{"compound": "PtLaZn", "space_group": "P4/nmm, No. 129", "method": "MACE-MPA-0 (machine-learned potential)", "lowest optical phonon at the zone centre (negative if imaginary) [cm⁻¹]": 60.73}